Simulation summary

SOGGA gives Mn1 Os1 Ta2 (P4/mmm) an enthalpy of formation of -0.27 eV per atom.